Simulation summary

Li2MnO2 [P-3m1], (0001) surface, 15.7 Å film; PW91; net magnetic moment: 1.00 μB per atom